Calculations on the neutral point defect H_i in ThNa2F6 (P321, No. 150) (27-atom cell, from the pure elements) with SevenNet-0 (machine-learned potential) yield a formation energy E_f of 2.05 eV.
Calculations on a neutral Mg vacancy in MgZn2O3 (I-4m2) (30-atom cell, from the pure elements) with optB88-vdW (remark: doubtful: it includes the strain energy of another functional's geometry) yield a formation energy E_f of 8.68 eV.
Calculations on the neutral point defect Ti_Sn in SnNbTi2 (P4/mmm, No. 123) (32-atom cell, from the pure elements) with rev-vdW-DF2 yield a formation energy E_f of 1.40 eV.
Calculations on the neutral point defect V_Sr in Au4SrSb (F-43m, No. 216) (24-atom cell, from the pure elements) with MACE-MPA-0 (machine-learned potential) yield a formation energy E_f of 2.90 eV.
Calculations on the neutral point defect O_i in Ti5O (C2/c, No. 15) (36-atom cell, Ti-rich) with MACE-MPA-0 (machine-learned potential) yield a formation energy E_f of 0.25 eV.
Calculations on the neutral point defect V_S (site 7 of 7) in Zn7MgS7Se (P3m1, No. 156) (48-atom cell, from the pure elements) with HSE06 (remark: doubtful: it includes the strain energy of another functional's geometry) yield a formation energy E_f of 4.01 eV.
Calculations on the neutral point defect Zn_Zr in Zn2AgZr (P4/mmm, No. 123) (32-atom cell, from the pure elements) with HSE06 (remark: doubtful: it includes the strain energy of another functional's geometry) yield a formation energy E_f of 0.52 eV.
With PBEsol, we obtain for the neutral point defect V_O (next to 3 La and 1 Zr) in ZrLa2O5 (Cmcm, No. 63) (32-atom cell, from the pure elements) a formation energy E_f of 6.51 eV.
Calculations on the neutral point defect V_P in BeGePAs (I212121, No. 24) (64-atom cell, from the pure elements) with HSE06 (remark: doubtful: it includes the strain energy of another functional's geometry) yield a formation energy E_f of 2.98 eV.
With HSE06, we obtain for a neutral Sc-on-Zn antisite in Sc4PdZnAl2 (R-3m) (32-atom cell, from the pure elements) (remark: doubtful: it includes the strain energy of another functional's geometry) a formation energy E_f of 1.27 eV.
With HSE06, we obtain for a neutral Al-on-Ti antisite in TiAl7 (Fm-3m) (32-atom cell, Al-rich) (remark: doubtful: it includes the strain energy of another functional's geometry) a formation energy E_f of 0.20 eV.
With r2SCAN, we obtain for the neutral point defect S_i in Sn2TiWS8 (C2/m, No. 12) (24-atom cell, from the pure elements) (remark: doubtful: the cell's symmetry or starting geometry may have kept it from a lower structure) a formation energy E_f of 2.68 eV.